{"formula": "cubic Rh", "sg": "No. 225", "case": "substitutional osmium", "xc": "LAK + defect scattering theory", "residual resistivity in the dilute limit [μΩ cm per at.%]": 1.13}
{"formula": "the reaction TiCl4* + AlCl2* → AlCl3* + TiCl3* on Al-terminated Al3Ti(110)", "xc": "optB88-vdW//rev-vdW-DF2", "remark": "this method puts whole depositions too far uphill", "reaction energy (each species adsorbed separately) [eV]": 0.18}
{"formula": "gas-phase reaction AsH2(OEt) → AsH2 + OEt", "xc": "a collision-limit estimate on PBE0-D3(BJ)", "remark": "not checked against measurements", "log10 of an upper bound on the high-pressure rate constant in s⁻¹ (200 °C)": -9.7, "log10 of an upper bound on the high-pressure rate constant in s⁻¹ (300 °C)": -4.7, "log10 of an upper bound on the high-pressure rate constant in s⁻¹ (400 °C)": -1.1}
{"formula": "amorphous InGaZnO4 quenched at 3 K/ps", "case": "Ga atom (bonded to 4 O at 1.79 to 1.88 Å), defect-free, melt-quenched sample 7", "xc": "LAK on r2SCAN geometries", "remark": "such values missed their lab check; a learned potential made the glass", "quadrupole coupling C_Q of ⁷¹Ga [MHz]": -17.7}
{"formula": "bare ruthenium(0001)", "case": "tricarbonyl(2,3-dimethylbutadiene)ruthenium adsorbed on a full inhibitor layer of bis(dimethylamino)dimethylsilane (bound by SiMe2(NMe2)2 → SiC6H17N2* + ½ H2; 1.9 per nm²), 1.57 nm² supercell, gas pressure 10 Pa", "xc": "transition-state theory on optB88-vdW//r2SCAN+rVV10", "remark": "not checked against measurements; with estimated vibrations", "log10 of the equilibrium fractional coverage by the intact molecule, ignoring reactions (250 °C)": -8.7}
{"formula": "a-GaZnO (Ga:Zn = 1:2)", "case": "O atom (bonded to 1 Ga and 2 Zn; 3.02 Å from the defect) at interstitial H (charge -1; as H on metal; nearest metals Ga at 1.5 Å, Zn at 2.2 Å, Zn at 2.3 Å, Zn at 2.9 Å and Zn at 3.4 Å)", "xc": "r2SCAN", "remark": "such values missed their lab check; a learned potential made the glass; usually not the lowest form at this charge", "quadrupole coupling C_Q of ¹⁷O [MHz]": -3.58, "field-gradient asymmetry η": 0.83}
{"formula": "polar orthorhombic HfO2 (space group 29) with a cation-site Sn fraction of 12.5%", "case": "zero stress, single Hf28Sn4O64 SQS, lowest-energy unconstrained switching path found, 32 f.u. reversed", "xc": "PBEsol", "remark": "not checked against measurements; the saddle is unconfirmed", "switching barrier [meV per formula unit]": 47.7}
{"formula": "gas-phase dissociative electron attachment e⁻ + CoCl2(OMe2) → CoCl2⁻ + Me2O", "xc": "PBE0-D3(BJ)//ωB97X-D3(BJ)", "remark": "not checked against measurements", "thermochemical threshold energy at 0 K [eV]": -1.57}
{"formula": "amorphous 3:1:2 indium-gallium-zinc oxide", "case": "O atom (bonded to 1 In and 2 Zn; to 1 In and 3 Zn without the defect; 1.45 Å from the defect) at interstitial H (charge +1; as a hydroxyl; nearest metals Zn at 2.3 Å, Zn at 2.4 Å, In at 2.6 Å, In at 2.6 Å and In at 2.8 Å)", "xc": "LAK on r2SCAN geometries", "remark": "such values missed their lab check; a learned potential made the glass", "quadrupole coupling C_Q of ¹⁷O [MHz]": 2.78}
{"formula": "Al(OH)2(H2O)–NHAl(OH)2(H2O) + H3O⁺(aq) (Al–N acid hydrolysis, AlN cluster model)", "case": "explicit solvation by 3 extra waters, 1 molar etchant, hydrolytic mechanism", "xc": "r2SCAN-D4/SMD//B3LYP-D4", "remark": "this method missed its lab check; the metal has fewer neighbors than in many solids, so may react far more easily than its film; the metal may hold too few waters; ωB97M-V's barriers on metals are below measured ones; forms with a further bridge, which can be much lower, were left out", "Gibbs energy barrier at 25 °C (largest rise from the reactants or any minimum reached first) [kJ/mol]": 58.7, "log10 of the Eyring rate per bond in s⁻¹ (25 °C, 1 mol/L of etchant)": 2.5}
{"formula": "bare molybdenum(110)", "case": "tricarbonyl(trimethylenemethane)ruthenium adsorbed on a full inhibitor layer of butylphosphonic acid (bound by BuPO3H2 → PC4H10O3* + ½ H2; 5.9 per nm²), less one molecule per cell,, 1.54 nm² supercell, gas pressure 10 Pa", "xc": "transition-state theory on optB88-vdW//r2SCAN+rVV10", "remark": "not checked against measurements; the reference layer relaxed to a lower form; with estimated vibrations", "log10 of the equilibrium fractional coverage by the intact molecule, ignoring reactions (250 °C)": -9.2}
{"formula": "clean (110) surface of tungsten", "case": "surface W atom (bonded to 10 W, and to 2 C and Ru of the adsorbate; 0.1 Å above the adsorbate-free surface's top heavy atom) beside intact adsorbed (2,4-dimethylpentadienyl)(ethylcyclopentadienyl)ruthenium, surface concentration Γ = 0.88 nm⁻²", "xc": "r2SCAN+rVV10", "remark": "partly dissociated, with a bond stretched by over 18%", "shortest bond length W-W [Å]": 2.71, "longest bond length W-W [Å]": 3.23, "shortest bond length W-C (to the adsorbate) [Å]": 2.23, "longest bond length W-C (to the adsorbate) [Å]": 2.27, "bond length W-Ru (to the adsorbate) [Å]": 2.80}